V_N + H near the Al2O3/GaN(0001) interface, distance from interface 2 0.9 Å, within GaN, (000-1) N-face in contact with Al2O3 by HISS (remark: one site in one model; a metastable level in HSE06; the same calculation in HSE06 missed its lab check) => transition level above valence band of GaN (+1/0) 2.89 eV
an O vacancy with added F near the interface of SiO2 on the polar faces of GaN, 1.2 Å into the amorphous SiO2 from interface 1, the Ga face, (0001), of GaN against SiO2 by HISS (remark: one site in one model; a metastable level in HSE06; includes a wider rearrangement of the stack; the same calculation in HSE06 missed its lab check) => transition level above valence band of GaN (0/-1) 3.47 eV